Calculated properties

InBiO2 [P63/mmc] (-2.4% biaxial strain in the (11-20) plane) was studied in PBEsol (remark: without LO-TO splitting), where its highest optical phonon frequency at Γ equals 540 cm^-1.

Within r2SCAN+D4, Mg4ZnTe5 [R3m] is found to have a CBM effective mass of 0.19 m_e.

Within PBEsol+DMFT, CoCrLa$_2$O$_6$ [#148] is found to have a maximum long-time d-shell magnetic moment in the paramagnetic phase of 3.725 μ_B and a largest instantaneous d-shell magnetic moment of 3.761 μ_B.

ZnCaSr [#129] was studied in r2SCAN, where its mass per unit volume equals 3.070 g/cm^3, its mean nearest-neighbour distance equals 3.242 Å, its lattice constant a equals 4.969 Å, its c equals 8.462 Å and its average of the 12 shortest interatomic distances from the Ca site equals 3.558 Å.

Ta2NbAl9 [Fmmm] was studied in HSE06 (remark: doubtful: it includes the strain energy of another functional's geometry), where its heat of formation equals -0.44 eV per atom.

Within SevenNet-l3i5 (machine-learned potential), Co$_2$GaV [#123] is found to have a softest optical mode frequency at q = 0 (negative if unstable) of -54.22 cm^-1.

Na$_5$H$_3$F$_2$ [#12] was studied in HSE06 (remark: doubtful: it includes the strain energy of another functional's geometry), where its heat of formation equals -1.26 eV per atom.

Nb$_2$SiSb$_3$ [#115] was studied in PBEsol, where its softest optical mode frequency at q = 0 (negative if unstable) equals 90.32 cm^-1, its phonon resistivity ρ$_{ph}$ perpendicular to c at T = 300 K equals 47.59 μΩ·cm, its phonon-limited electrical resistivity ρ$_c$ at 300 K equals 67.08 μΩ·cm, its λ equals 0.343 and its mean free path of electrons at 300 K equals 5.460 nm.

Within r2SCAN-L, Li2SrSnTe2Se2 [Fmm2] is found to have a CBM effective mass of 0.42 m_e.

Within r2SCAN, PtNi$_4$Hf [#216] is found to have a mass per unit volume of 13.44 g/cm^3, a mean nearest-neighbour distance of 2.494 Å, a lattice constant a of 6.699 Å and an average of the 6 shortest interatomic distances from the Ni site of 2.368 Å.

Within MACE-MPA-0 (machine-learned potential), ScZrRuZn [F-43m] is found to have a B$_0$ of 119 GPa.

Within r2SCAN, GeTiO$_3$ [#148] is found to have a mass per unit volume of 3.856 g/cm^3, a mean nearest-neighbour distance of 1.907 Å, a lattice constant a of 4.977 Å and an average of the 6 shortest interatomic distances from the Ge site of 2.691 Å.